crystal; symmetry; case; theory; result
HfNb4Mo; P-3m1; spin-orbit: if heavy; Eliashberg theory (on r2SCAN's linear response, with PBEsol's spin-orbit correction); "isotropic Migdal–Eliashberg critical temperature 13.5 K; T_c (anisotropic Eliashberg, r2SCAN, any SOC correction included) 13.9 K; λ_e-ph 1.28; logarithmic moment ω_log of the Eliashberg spectral function at the r2SCAN level, after any spin-orbit correction 12.8 meV; r2SCAN electronic specific heat coefficient γ, including any spin-orbit correction 41.89 mJ/(mol K²); clean-limit λ_L (r2SCAN, SOC-corrected where applicable) 49 nm"
InWO4; C2/m; -; DFT-HSE06; "theoretical minimum direct band gap 2.10 eV; ρ 8.45 g/cc; formation energy ΔE_cp relative to the most competing phases 57 meV per atom"
BaBiFeTiO6; Pmc21; (112) surface; r2SCAN+U; surface energy per unit area 1.12 J/m^2
InSnBi; R3m; -; PBEsol with the coupling to phonons; Sommerfeld constant γ 8.54 mJ/(mol K²)
germanium monosulfide; Cmcm; -; r2SCAN+D4; total magnetic moment per atom 0.00 μ_B/atom
CaMgNi4; F-43m; -; DFT-r2SCAN; incompressibility 117 GPa
Li22Cu7Ge7Te4; R3m; -; r2SCAN+rVV10; "photon-energy span of the optically clear window above the lowest-lying plasmon mode 0.29 eV; spectral width of the hyperbolic region 0.03 eV; chroma 33; L* value 41; CIE a* 28; CIELAB yellow-blue coordinate b* -17"
TiNbAlB6; P-6m2; -; DFT-r2SCAN; incompressibility 256 GPa
RaNiO3; P63/mmc; temperature: 300, mass of: Ra, mass: 137.3; Boltzmann equation in r2SCAN, with Ra's mass set to 137.3; "coherence fraction κ_C/(κ_P + κ_C) at 300 K from r2SCAN BTE calculations with one element's mass modified 1.39 %; 4-phonon to total scattering rate ratio τ_4ph⁻¹/τ_tot⁻¹ for heat-carrying modes with one element's mass rescaled (phonon BTE, r2SCAN, 300 K) 14.1 %; phonon mean free path at 50% cumulative lattice thermal conductivity at 300 K (BTE, r2SCAN, one element's mass changed) 34.2 nm; lattice thermal conductivity along the a axis at 300 K from the Boltzmann transport equation in r2SCAN with the atomic mass of one element changed 4.16 W/mK; b-axis lattice thermal conductivity at 300 K (BTE, r2SCAN) with the atomic mass of one element changed 4.16 W/mK; c-axis lattice thermal conductivity at 300 K from the Boltzmann transport equation in r2SCAN with the atomic mass of one element altered 51.51 W/mK"
MgZnMnTi3O8; R3m; -; DFT-r2SCAN; "largest local moment 3.90 Bohr magnetons; saturation magnetisation μ_0M_s 0.23 T; abs((N_↑ − N_↓)/(N_↑ + N_↓)) at E_F 100 %; magnetic energy difference ΔE = E_other − E_FM (lowest-energy other order) -16.4 meV per magnetic atom"
Ba3Al6Ge2O16; P1; -; DFT-r2SCAN; mean atomic volume 15.4 Å3/atom
ZnAl2Zr7N11; Cm; -; DFT-r2SCAN; "ρ 5.89 g/cc; formation energy ΔE_cp relative to the most competing phases 51 meV per atom; E_coh 6.47 eV/atom; DOS(E_F) 0.19 per eV per atom"